Computed values

reactant complex of the gas-phase abstraction Ir(EtCp)(CO)2 + NH2 → Ir(cyclo[C(CH2CH2)CHCHCHCH])(CO)2 + NH3, doublet state
functional: PBE0-D3(BJ)//ωB97X-D3(BJ)
remark: not checked against measurements
enthalpy relative to the separated reactants at 298 K: -16.5 kJ/mol

an intermediate of the gas-phase silylation Ir(acac)(cod) + SiHCl3 → Ir(SiCl3)(cod) + Hacac, singlet, whose only reacting bonds are the old Ir-O and the new Ir-Si; Hacac: acetylacetone (enol), acac: acetylacetonate, cod: 1,5-cyclooctadiene
functional: r2SCAN-D4//ωB97X-D3(BJ)
remark: not checked against measurements
enthalpy relative to the separated reactants at 298 K: -88.5 kJ/mol

product complex of the gas-phase protolysis Hf(N(CH3)2)3Cp + HI → Hf(N(CH3)2)2CpI + HN(CH3)2, spin-zero state
functional: ωB97M-V//ωB97X-D3(BJ)
remark: not checked against measurements
enthalpy relative to the separated reactants at 298 K: -146.0 kJ/mol

intermediate in the gas-phase ligand-exchange reaction InH$_2$Cl + BH$_3$ → InH$_3$ + BH$_2$Cl, on the singlet surface, new bonds made with the old ones still present
functional: PW6B95-D3(BJ)//ωB97X-D3(BJ)
remark: not checked against measurements
enthalpy relative to the separated reactants at 298 K: -87.4 kJ/mol

reactant complex of the gas-phase abstraction Sc(Me-amd)3 + CH3 → Sc(CH3NC(CH3)NCH2)(Me-amd)2 + CH4, doublet; Me-amd: N,N'-dimethylacetamidinate
functional: ωB97M-V//ωB97X-D3(BJ)
remark: not checked against measurements
enthalpy relative to the separated reactants at 298 K: -10.2 kJ/mol

reactant complex of the gas-phase protolysis NiCp2 + PH3 → Ni(PH2)Cp + CpH, spin multiplicity 3
functional: ωB97M-V//ωB97X-D3(BJ)
remark: not checked against measurements
enthalpy relative to the separated reactants at 298 K: -5.0 kJ/mol

prereaction adduct in the vapor-phase silylation YCl$_3$ + Si$_2$Cl$_6$ → Y(SiCl$_3$)Cl$_2$ + SiCl$_4$, spin-zero state
functional: PBE0-D3(BJ)//ωB97X-D3(BJ)
remark: not checked against measurements
enthalpy relative to the separated reactants at 298 K: -59.4 kJ/mol

the reactant complex of the gas-phase oxidative addition Rh(Me-amd)(CO) + HI → RhH(Me-amd)I(CO), singlet; Me-amd: N,N'-dimethylacetamidinate
functional: PW6B95-D3(BJ)//ωB97X-D3(BJ)
remark: not checked against measurements
enthalpy relative to the separated reactants at 298 K: -84.7 kJ/mol

post-reaction complex for the gas-phase silyl transfer MoOF$_4$ + SiHCl$_3$ → MoO(SiCl$_3$)F$_3$ + HF, spin-zero state
functional: PBE0-D3(BJ)//ωB97X-D3(BJ)
remark: not checked against measurements
enthalpy relative to the separated reactants at 298 K: 60.8 kJ/mol

intermediate in the gas-phase ligand-exchange reaction TaHCl$_4$ + BH$_3$ → TaH$_2$Cl$_3$ + BH$_2$Cl, on the singlet surface, new bonds made with the old ones still present
functional: PW6B95-D3(BJ)//ωB97X-D3(BJ)
remark: not checked against measurements
enthalpy relative to the separated reactants at 298 K: -92.2 kJ/mol

reactant complex (RC) of the protolysis NbI$_5$(g) + H$_2$O$_2$(g) → Nb(OOH)I$_4$(g) + HI(g), spin-zero state
functional: ωB97M-V//ωB97X-D3(BJ)
remark: not checked against measurements
enthalpy relative to the separated reactants at 298 K: -57.5 kJ/mol

prereactive complex in the gas-phase abstraction reaction of Br atoms with Ga(C$_2$H$_5$)$_3$ forming Ga(CH$_3$CH)(C$_2$H$_5$)$_2$ and HBr, doublet state
functional: PW6B95-D3(BJ)//ωB97X-D3(BJ)
remark: not checked against measurements
enthalpy relative to the separated reactants at 298 K: -158.6 kJ/mol

intermediate species formed as W(NH$_2$)$_3$Cl$_3$ and NH$_3$ undergo gas-phase protonolysis to W(NH$_2$)$_4$Cl$_2$ and HCl, 2S + 1 = 1, sole reacting bonds: old H-N, new W-N
functional: PW6B95-D3(BJ)//ωB97X-D3(BJ)
remark: not checked against measurements
enthalpy relative to the separated reactants at 298 K: -23.5 kJ/mol

the reactant complex of the gas-phase protolysis Ta(CH3O)5 + HCl → Ta(CH3O)4Cl + CH3OH, singlet
functional: r2SCAN-D4//ωB97X-D3(BJ)
remark: not checked against measurements
enthalpy relative to the separated reactants at 298 K: -32.5 kJ/mol

reactant complex (RC) of the protolysis Ga(CH$_3$O)(CH$_3$)$_2$(g) + CH$_3$OH(g) → Ga(CH$_3$O)$_2$(CH$_3$)(g) + CH$_4$(g), spin-zero state
functional: r2SCAN-D4//ωB97X-D3(BJ)
remark: not checked against measurements
enthalpy relative to the separated reactants at 298 K: -62.8 kJ/mol

reactant complex (RC) of the protolysis Ga(C$_2$H$_5$)$_3$(g) + CH$_3$SH(g) → Ga(C$_2$H$_5$)$_2$(CH$_3$S)(g) + C$_2$H$_6$(g), spin-zero state
functional: ωB97M-V//ωB97X-D3(BJ)
remark: not checked against measurements
enthalpy relative to the separated reactants at 298 K: -45.9 kJ/mol